Task: estimate the DFT (r2SCAN) result for rhombohedral Pb2NCl (space group R-3m) (1 GPa).
Answer: V/N 22.0 Å3/atom